First-principles data

ScNbB4 (space group P6/mmm); PBEsol; cell volume per atom 9 Å³/atom